According to PBEsol, the (100) surface of CoPtSi2 [Pmn21] (8.6 Å film) has an electron work function of 4.85 eV. According to PBE, the (110) surface of Ru2FeSi [Fm-3m] (8.3 Å film) has an average nearest-neighbor distance ⟨dNN⟩ of 2.507 Å, a geometric slab thickness excluding atomic radii of 6.400 Å and a minimum distance between any two atoms of 2.458 Å.